Simulation summary

Zr₆C₂ON₃ (space group C2/m) / DFT (r2SCAN) / position of the reflectivity dip: 400 nm / reflectivity at the bottom of the spectral dip: 14 %
CaZnSi (space group P63/mmc) / DFT (r2SCAN) / position of the reflectivity dip: 410 nm / reflectivity at the bottom of the spectral dip: 32 %
Ca₂Ge₂Si (space group C2/m) / DFT (r2SCAN) / position of the reflectivity dip: 570 nm / reflectivity at the bottom of the spectral dip: 40 %
Ca2Cu3AuGa4 (space group P-4m2) / DFT (r2SCAN) / position of the reflectivity dip: 720 nm / reflectivity at the bottom of the spectral dip: 71 %